When Ca2TmCu6Ge6 (Fmmm, #69) is calculated with r²SCAN, the elastic shear modulus is 50 GPa and the modulus of elasticity is 128 GPa.

When Ag7Ga5 (C2/m, #12) is calculated with r²SCAN+rVV10, the elastic shear modulus is 17 GPa and the modulus of elasticity is 49 GPa.

When Li2SnN2 (I-42d, #122) is calculated with r²SCAN, the elastic shear modulus is 50 GPa and the modulus of elasticity is 127 GPa.

We ran r²SCAN on Y4AsS3 (I4/mmm) and found that its elastic shear modulus is 55 GPa and its modulus of elasticity is 137 GPa.

When Mg3Hg2Se5 (Imm2, #44) is calculated with r²SCAN+rVV10, the elastic shear modulus is 15 GPa and the modulus of elasticity is 41 GPa.

We ran r²SCAN+rVV10 on Ba2HfS4 (I4/mmm) and found that its elastic shear modulus is 34 GPa and its modulus of elasticity is 86 GPa.

When CuCdVO4 (Cmcm, #63) is calculated with GGA-PBEsol, the elastic shear modulus is 33 GPa and the modulus of elasticity is 90 GPa.

We ran r²SCAN+rVV10 on BaSrTa2O7 (Cmcm, #63) and found that its elastic shear modulus is 75 GPa and its modulus of elasticity is 191 GPa.